Calculated properties

With r2SCAN+rVV10, we obtain for polar orthorhombic (Pca21) HfO2 with Y on 6.25% of the cation sites and F on 3.12% of the anion sites (stress-free, one quasi-random Hf30Y2O62F2 cell, uniform polarization reversal with oxygen crossing the cation planes, through Pbcm) a VTS per cation of 32.76 Å3 and a calculated band gap (at the transition state) of 4.87 eV.
With DFT-r2SCAN, we obtain for Pca2₁ HfO2 with an uncompensated oxygen-vacancy concentration of 3.12% of the O sublattice ((111) film at -2% biaxial strain, Hf32O62 cell, lowest unconstrained path found for polarization reversal in 32 formula units) (remark: not checked against measurements; a path that begins at a vacancy wasn't tried) an activation barrier for ferroelectric switching of 29.2 meV per formula unit.